First-principles data

| Formula | Symmetry | Case | Functional | Result |
|---|---|---|---|---|
| Ta₅NbMo₆ | Immm | - | HSE | average DOS within approximately ±0.4 eV of the Fermi level 0.639 states/eV per atom |
| WC-type MoC | - | - | MS-B86bl | average DOS within approximately ±0.4 eV of the Fermi level 0.223 states/eV per atom |
| Sr₂Rh₃PtGa₄ | P4̄m2 | neutral Pt-on-Ga antisite (site 2 of 3), calculated in a cell of 30 atoms | GGA-PBEsol | average DOS within approximately ±0.4 eV of the Fermi level 0.438 states/eV per atom |
| AuSnSb | P3m1 | neutral missing Au atom, calculated in a cell of 27 atoms | r²SCAN | average DOS within approximately ±0.4 eV of the Fermi level 0.510 states/eV per atom |
| VNbCSn | P3̄m1 | neutral missing C atom (next to 6 Nb), calculated in a cell of 32 atoms | r2SCAN+SOC | average DOS within approximately ±0.4 eV of the Fermi level 0.591 states/eV per atom |
| YCoGe | P4/nmm | Ce substituting for Y, 1 in 8 | PBEsol+SOC | average DOS within approximately ±0.4 eV of the Fermi level 1.057 states/eV per atom; net magnetic moment of the simulation cell (spin only) 2.772 μB; maximum site-projected spin moment 0.444 μB; maximum absolute local orbital moment 0.034 μB |
| Si4CSn3 | Cm | - | r²SCAN | average DOS within approximately ±0.4 eV of the Fermi level 0.129 states/eV per atom |
| Hf₂Zr₅C₃N₄ | Cm | - | HSE | average DOS within approximately ±0.4 eV of the Fermi level 0.184 states/eV per atom |